Computed values

compound, symmetry, case, theory, calculated bandgap [eV]
niobium molybdenum oxide (Nb2MoO8), Cmm2, "[010] axis strained by -3.6%, remaining dimensions unchanged", HSE06 hybrid DFT, 2.72
lithium calcium magnesium iodide (Li2CaMgI6), R3, -, HSE06 hybrid DFT, 4.48
Lu4ZrAg5, P4/mmm, +3.6% shear strain between [001] and [110], HSE06 hybrid DFT, 0.00
NiSe2, Pbca, -, HSE06 hybrid DFT, 0.00
zirconium bismuth arsenide (Zr3Bi2As), Cmcm, using the Zr3Bi2Sb cell parameters, HSEsol, 0.00
tetrafluoromethane, Cmc21, -, PBE0, 12.49
molybdenum zirconium vanadium sulfide (MoZrVS6), P3m1, -, HSE06 hybrid DFT, 0.00
titanium tin sulfide (TiSn3S8), P3m1, -, HSE06+D3(BJ), 1.44